Crystal	Space group	Method	Calculated band gap [eV]	observed
Bi2Te3	R-3m	LDA	0.17	band gap = 0.15 eV (300 K)